Calculated properties

Q: What does GFN1-xTB (tight binding) give for 2H graphite (C) ((0001) in-plane biaxial strain of -1.6%)?
A: The E(ε) − E(0) is 21.55 meV per atom and the mean in-plane stress (negative in compression) is -26.14 GPa.

Q: What does PET-MAD-S 1.6 (machine-learned potential) give for In2Ga3AlSb6 (P3m1) ((0001) in-plane biaxial strain of -0.5%)?
A: The E(ε) − E(0) is 0.479 meV per atom and the mean in-plane stress (negative in compression) is -0.511 GPa.

Q: What does PET-OMAD-S (machine-learned potential) give for K2BiSbF12 (Cmmm) (-1.5% uniaxial deformation along [100])?
A: The E(ε) − E(0) is 0.231 meV per atom and the uniaxial stress (+ tensile, − compressive) is -0.270 GPa.

Task: estimate the EAM (force field) result for hcp Re (P63/mmc) (-0.75% biaxial strain in the (0001) plane).
Answer: E(ε) − E(0) 3.922 meV per atom and mean in-plane stress (negative in compression) -5.748 GPa

Q: What does CHGNet 0.3.0+D3(BJ) (machine-learned potential) give for ScInAl4N6 (Cm) ((001) in-plane biaxial strain of -1.5%)?
A: The E(ε) − E(0) is 4.544 meV per atom and the mean in-plane stress (negative in compression) is -4.291 GPa.

Task: estimate the GFN1-xTB (tight binding) result for GeBi4Te7 (P-3m1) (+1.2% uniaxial deformation along [11-20]).
Answer: E(ε) − E(0) 0.481 meV per atom and uniaxial stress (+ tensile, − compressive) 0.433 GPa

Q: What does PET-OMat-S (machine-learned potential) give for HfSnO4 (Cmmm) ((100)-plane biaxial strain: +1.6%, cell clamped out of plane)?
A: The E(ε) − E(0) is 10.21 meV per atom and the mean in-plane stress (negative in compression) is 7.720 GPa.

Q: What does SevenNet-l3i5 (machine-learned potential) give for LiOH (R3m) (ε = -4.5% along [0001], all other strain components zero)?
A: The E(ε) − E(0) is 4.588 meV per atom and the uniaxial stress (+ tensile, − compressive) is -3.934 GPa.

Task: estimate the MACE-MPA-0+D3(BJ) (machine-learned potential) result for WSe3 (P-421m) ((001)-plane biaxial strain: +1.6%, cell clamped out of plane) (remark: doubtful: it relaxed to a cell whose proportions differ from the given one's by over 8%).
Answer: E(ε) − E(0) 1.779 meV per atom and mean in-plane stress (negative in compression) 0.566 GPa

Q: What does rigid-ion Morse (force field) give for ordered Zr0.25Ti0.75O2 (C2/m) ((001) in-plane biaxial strain of +2%)?
A: The E(ε) − E(0) is 10.07 meV per atom and the mean in-plane stress (negative in compression) is 7.177 GPa.

Task: estimate the MACE-MPA-0 (machine-learned potential) result for rhombohedral Sb (R-3m) ((0001)-plane biaxial strain: +2%, cell clamped out of plane).
Answer: E(ε) − E(0) 7.581 meV per atom and mean in-plane stress (negative in compression) 1.813 GPa

Q: What does MACE-MPA-0 (machine-learned potential) give for Nb2MoVO8 (Pm) (ε = +2% along [100], all other strain components zero) (remark: doubtful: it relaxed to a cell whose proportions differ from the given one's by over 8%)?
A: The E(ε) − E(0) is 2.760 meV per atom and the uniaxial stress (+ tensile, − compressive) is 3.504 GPa.

Task: estimate the PET-OMat-S (machine-learned potential) result for ordered Sc0.5In0.5N (R-3m) ((0001)-plane biaxial strain: +3.6%, cell clamped out of plane).
Answer: E(ε) − E(0) 41.73 meV per atom and mean in-plane stress (negative in compression) 13.89 GPa

Q: What does Tersoff (force field) give for zinc-blende GaAs (F-43m) (-0.8% biaxial strain in the (001) plane)?
A: The E(ε) − E(0) is 1.239 meV per atom and the mean in-plane stress (negative in compression) is -1.111 GPa.

Q: What does PET-OMat-S (machine-learned potential) give for ordered Hg0.5Zn0.5Se (P3m1) (+2.4% uniaxial deformation along [1-100])?
A: The E(ε) − E(0) is 2.421 meV per atom and the uniaxial stress (+ tensile, − compressive) is 1.181 GPa.

Task: estimate the PBEsol result for rock-salt NaCl (Fm-3m) (-3% uniaxial strain along [111]).
Answer: E(ε) − E(0) 2.231 meV per atom and uniaxial stress (+ tensile, − compressive) -0.894 GPa

Q: What does EAM (force field) give for FeCo2Ni (Cmmm) (-0.5% biaxial strain in the (001) plane)?
A: The E(ε) − E(0) is 0.359 meV per atom and the mean in-plane stress (negative in compression) is -1.496 GPa.

Task: estimate the PBEsol result for Ca2Br3Cl (Pm) (+1.2% uniaxial strain along [001]).
Answer: E(ε) − E(0) 0.202 meV per atom and uniaxial stress (+ tensile, − compressive) 0.199 GPa

Task: estimate the PET-MAD-S 1.6 (machine-learned potential) result for a sheet of ZrSnS2Se2 (under an in-plane biaxial strain of -3%).
Answer: E(ε) − E(0) 19.19 meV per atom and average in-plane stress (tensile positive) -2.630 N/m

Task: estimate the PBE result for ordered In0.5Ga0.5N (P3m1) (+1% uniaxial deformation along [0001]).
Answer: E(ε) − E(0) 1.007 meV per atom and uniaxial stress (+ tensile, − compressive) 2.430 GPa

Q: What does PBE give for La2YAl3O9 (Cmmm) ((001) in-plane biaxial strain of +2%)?
A: The E(ε) − E(0) is 9.095 meV per atom and the mean in-plane stress (negative in compression) is 6.772 GPa.

Q: What does TPSS give for Ru3RhCo2Al6 (Cm) ((001) in-plane biaxial strain of -3.6%)?
A: The E(ε) − E(0) is 50.78 meV per atom and the mean in-plane stress (negative in compression) is -18.71 GPa.

Q: What does EAM (force field) give for Fe7Co (Im-3m) ((001) in-plane biaxial strain of -1%)?
A: The E(ε) − E(0) is 1.361 meV per atom and the mean in-plane stress (negative in compression) is -1.856 GPa.

Q: What does PET-MAD-S 1.6 (machine-learned potential) give for vacancy-ordered double perovskite Cs2SnI6 ((001) in-plane biaxial strain of -0.75%)?
A: The E(ε) − E(0) is 0.254 meV per atom and the mean in-plane stress (negative in compression) is -0.114 GPa.

Task: estimate the PBEsol+D3(BJ) result for Ca2NI (R-3m) (-3% uniaxial deformation along [11-20]).
Answer: E(ε) − E(0) 7.422 meV per atom and uniaxial stress (+ tensile, − compressive) -3.778 GPa

Task: estimate the PET-MAD-S 1.6 (machine-learned potential) result for a sheet of HfSSe (-1% biaxial strain in its plane).
Answer: E(ε) − E(0) 2.239 meV per atom and average in-plane stress (tensile positive) -0.921 N/m

Task: estimate the GFN1-xTB (tight binding) result for ordered In0.25Al0.75P (R3m) ((10-10) in-plane biaxial strain of -0.75%).
Answer: E(ε) − E(0) 1.024 meV per atom and mean in-plane stress (negative in compression) -0.976 GPa

Task: estimate the LDA result for Na2NiO2 (Immm) (+1% uniaxial deformation along [100]).
Answer: E(ε) − E(0) 0.871 meV per atom and uniaxial stress (+ tensile, − compressive) 2.406 GPa

Q: What does LAK give for CsCl-type BeNi ((001) in-plane biaxial strain of -1.6%) (remark: doubtful)?
A: The E(ε) − E(0) is 1.968 meV per atom.

Q: What does MACE-MPA-0 (machine-learned potential) give for calcite-type ScBO3 (R-3c) ((0001) in-plane biaxial strain of +3.6%)?
A: The E(ε) − E(0) is 27.70 meV per atom and the mean in-plane stress (negative in compression) is 11.42 GPa.

Q: What does SevenNet-0 (machine-learned potential) give for fluorite-type CoSi2 (Fm-3m) ((001) in-plane biaxial strain of -3%)?
A: The E(ε) − E(0) is 2.342 meV per atom and the mean in-plane stress (negative in compression) is -1.104 GPa.

Task: estimate the EAM (force field) result for W2Mo (P-3m1) ((0001) in-plane biaxial strain of +1.5%).
Answer: E(ε) − E(0) 11.42 meV per atom and mean in-plane stress (negative in compression) 7.587 GPa